Simulation summary

formula  symmetry  case  theory  EA [eV]
Cs2BaI4  C2/m  (100) surface, 13.4 Å film  DFT (LDA)  2.21
RbAgHgTe₂  C2/m, #12  (100) slab, 6.9-Å-thick slab  DFT-PBEsol  3.20